## TiPtSe₂Te₂ in No. 156, ε_biax = +1.5% in the (0001) plane
PBE+D3(BJ) results
out-of-plane strain normal to (0001): -1.508 %

## N-phase sodium niobium oxide, ε_biax = +1.6% in the (0001) plane
DFT-PBEsol results
out-of-plane strain normal to (0001): -1.011 %

## MgZn4S3Se2 in R3m, -0.8% biaxial strain in the (0001) plane
DFT-PBEsol results
out-of-plane strain normal to (0001): 0.540 %

## PbSb2O6-type strontium metaantimonate in No. 162, ε_biax = +1.5% in the (0001) plane
DFT-PBE results
out-of-plane strain normal to (0001): -1.368 %

## GaAlN₂ in No. 156, ε_biax = -2% in the (0001) plane
DFT-PBE results
out-of-plane strain normal to (0001): 0.939 %

## In2CTe in R3m, +1% biaxial strain in the (0001) plane
DFT-PBEsol results
out-of-plane strain normal to (0001): -0.487 %

## VGe₂Sb in No. 160, ε_biax = +1.2% in the (0001) plane
DFT-PBEsol results
out-of-plane strain normal to (0001): -0.833 %

## MgCdPI in P3m1, +1% biaxial strain in the (0001) plane
PBE+D3(BJ) results
out-of-plane strain normal to (0001): -0.524 %

## Ti₄C₃N in No. 166, ε_biax = -1.5% in the (0001) plane
DFT-PBE results
out-of-plane strain normal to (0001): 0.762 %

## hexagonal perovskite rubidium nickel chloride, ε_biax = -2% in the (0001) plane
DFT-PBEsol results
out-of-plane strain normal to (0001): 0.675 %

## GeTiO₃ in No. 148, ε_biax = -3% in the (0001) plane
rev-vdW-DF2 results
remark: doubtful
out-of-plane strain normal to (0001): 2.575 %

## VS2 in P-3m1, +2.4% biaxial strain in the (0001) plane
PBE+D3(BJ) results
out-of-plane strain normal to (0001): -1.351 %

## Pd6Ge2Si in P-62m, +3.6% biaxial strain in the (0001) plane
DFT-PBE results
out-of-plane strain normal to (0001): -6.094 %

## Zr6GaSn in P-6m2, -1% biaxial strain in the (0001) plane
DFT-PBE results
out-of-plane strain normal to (0001): 0.656 %

## selenium in No. 152, ε_biax = -2.4% in the (0001) plane
PBE+D3(BJ) results
out-of-plane strain normal to (0001): 1.382 %

## Li2TaNbO6 in R3, -0.75% biaxial strain in the (0001) plane
DFT-PBE results
out-of-plane strain normal to (0001): 0.218 %